1. Sn2Ge3SiN8 [R3m, No. 160], V_Sn^0 defect (6-fold site), 28-atom supercell: GGA-PBEsol total spin magnetic moment of the cell 4 Bohr magnetons, maximum site-projected spin moment 0.484 Bohr magnetons
2. rocksalt MgSe [Fm-3m, No. 225], Ir_Mg defect, substitution level 1/16: optB88-vdW total spin magnetic moment of the cell 0.956 Bohr magnetons, maximum site-projected spin moment 0.468 Bohr magnetons
3. SbS2, Bi_S defect (next to 1 Sb) in a sheet, substitution level 1/20: r²SCAN total spin magnetic moment of the cell 1 Bohr magnetons, maximum site-projected spin moment 0.233 Bohr magnetons
4. BeCd4Se5 [I-4], P substituting for Se (next to 4 Cd), 1 in 15: GGA-PBEsol (remark: doubtful) total spin magnetic moment of the cell 0.001 Bohr magnetons, maximum site-projected spin moment 0.000 Bohr magnetons